Simulation summary

Formula & Symmetry & System & Theory & Remark & Result \\
\hline
pyrochlore lutetium titanate & Fd-3m & conduction electrons & HSE06+SOC & - & (S²σ/τ)_max at T = 300 K 7.3 ×10¹⁰ W/(m K² s); (S²σ/τ)_max at T = 600 K 22 ×10¹⁰ W/(m K² s); (S²σ/τ)_max at T = 900 K 33 ×10¹⁰ W/(m K² s) \\
LaScGe2O7 & C2 & conduction electrons & r²SCAN+SOC & - & (S²σ/τ)_max at T = 300 K 2.9 ×10¹⁰ W/(m K² s); (S²σ/τ)_max at T = 600 K 7.7 ×10¹⁰ W/(m K² s); (S²σ/τ)_max at T = 900 K 13 ×10¹⁰ W/(m K² s) \\
ZnAl4As4Se & R3m & holes & HSE06+SOC & - & highest power factor normalised by the relaxation time at 300 K with a Seebeck coefficient of magnitude no less than 100 microvolts per K 2.9 ×10¹⁰ W/(m K² s); highest power factor normalised by the relaxation time at 600 K with a Seebeck coefficient of magnitude no less than 100 microvolts per K 13 ×10¹⁰ W/(m K² s) \\
Hg3S2F2 & I213 & electrons & r²SCAN+SOC & - & (S²σ/τ)_max at T = 300 K 2.4 ×10¹⁰ W/(m K² s); (S²σ/τ)_max at T = 600 K 6.6 ×10¹⁰ W/(m K² s); (S²σ/τ)_max at T = 900 K 12 ×10¹⁰ W/(m K² s) \\
CaGeF6 & Fm-3m & conduction electrons & HSE06+SOC & - & (S²σ/τ)_max at T = 300 K 3.3 ×10¹⁰ W/(m K² s); (S²σ/τ)_max at T = 600 K 9.2 ×10¹⁰ W/(m K² s); (S²σ/τ)_max at T = 900 K 16 ×10¹⁰ W/(m K² s) \\
ordered Cu3Ta0.5Nb0.5S4 & P-4m2 & conduction electrons & r²SCAN+SOC & - & highest power factor normalised by the relaxation time at 300 K with a Seebeck coefficient of magnitude no less than 100 microvolts per K 12 ×10¹⁰ W/(m K² s) \\
Cu2CdGeTe2S2 & Fmm2 & conduction electrons & HSE06+SOC & - & (S²σ/τ)_max at T = 300 K 3.5 ×10¹⁰ W/(m K² s); (S²σ/τ)_max at T = 600 K 9.6 ×10¹⁰ W/(m K² s); (S²σ/τ)_max at T = 900 K 18 ×10¹⁰ W/(m K² s) \\
Ag3VSe3S & R3m & holes & HSE06+SOC & - & highest power factor normalised by the relaxation time at 300 K with a Seebeck coefficient of magnitude no less than 100 microvolts per K 15 ×10¹⁰ W/(m K² s) \\
CaCuAs & P63/mmc & holes & HSE06+SOC & - & highest power factor normalised by the relaxation time at 300 K with a Seebeck coefficient of magnitude no less than 100 microvolts per K 3.2 ×10¹⁰ W/(m K² s); highest power factor normalised by the relaxation time at 600 K with a Seebeck coefficient of magnitude no less than 100 microvolts per K 12 ×10¹⁰ W/(m K² s) \\
NbSiAs & P4/nmm & conduction electrons & r²SCAN+SOC & The undoped crystal's own electrons and holes change the coefficient by 10 μV/K or more up to 10²¹ per cm³ at 300 K, up to 10²¹ at 600 K and up to 10²¹ at 900 K, and the second set's often at heavier doping and lower temperature too. Those values, of which some even have their sign reversed, hang on the overlap, and on giving electrons and holes the same relaxation time. r2SCAN can close a real gap. HSE06 gives these bands no gap & (S²σ/τ)_max at T = 300 K 9.5 ×10¹⁰ W/(m K² s); (S²σ/τ)_max at T = 600 K 11 ×10¹⁰ W/(m K² s); (S²σ/τ)_max at T = 900 K 11 ×10¹⁰ W/(m K² s) \\
CsLi2Cl3 & Pbcn & p-type conduction & r²SCAN+SOC & - & (S²σ/τ)_max at T = 300 K 10 ×10¹⁰ W/(m K² s); (S²σ/τ)_max at T = 600 K 17 ×10¹⁰ W/(m K² s); (S²σ/τ)_max at T = 900 K 20 ×10¹⁰ W/(m K² s) \\
AgZn2GaTe4 & I-42m & electrons & r²SCAN+SOC & - & highest power factor normalised by the relaxation time at 300 K with a Seebeck coefficient of magnitude no less than 100 microvolts per K 1.2 ×10¹⁰ W/(m K² s) \\
TeSe2 & C2 & holes & r²SCAN+SOC & The undoped crystal's own electrons and holes change the coefficient by 10 μV/K or more up to 10¹⁹ per cm³ at 900 K, and the second set's often at heavier doping and lower temperature too. Those values hang on the gap, and on giving electrons and holes the same relaxation time. r2SCAN usually makes a gap too narrow. HSE06 gives these bands a gap of 1.05 eV & (S²σ/τ)_max at T = 300 K 32 ×10¹⁰ W/(m K² s); (S²σ/τ)_max at T = 600 K 76 ×10¹⁰ W/(m K² s); (S²σ/τ)_max at T = 900 K 120 ×10¹⁰ W/(m K² s) \\
MgZrN2 & R-3m & p-type conduction & r²SCAN+SOC & - & (S²σ/τ)_max at T = 300 K 20 ×10¹⁰ W/(m K² s); (S²σ/τ)_max at T = 600 K 50 ×10¹⁰ W/(m K² s); (S²σ/τ)_max at T = 900 K 87 ×10¹⁰ W/(m K² s) \\
potassium trisulfide (K2S3) & Cmc21 & conduction electrons & HSE06+SOC & - & (S²σ/τ)_max at T = 300 K 6.9 ×10¹⁰ W/(m K² s); (S²σ/τ)_max at T = 600 K 19 ×10¹⁰ W/(m K² s); (S²σ/τ)_max at T = 900 K 31 ×10¹⁰ W/(m K² s) \\
CsClO4 & Pnma & electrons & HSE06+SOC & - & (S²σ/τ)_max at T = 300 K 3.0 ×10¹⁰ W/(m K² s); (S²σ/τ)_max at T = 600 K 8.3 ×10¹⁰ W/(m K² s); (S²σ/τ)_max at T = 900 K 15 ×10¹⁰ W/(m K² s) \\